DFT results

With SevenNet-0 (machine-learned potential), we obtain for Cu2GaAlOSe3 [P1] a formation energy of -0.75 eV/atom.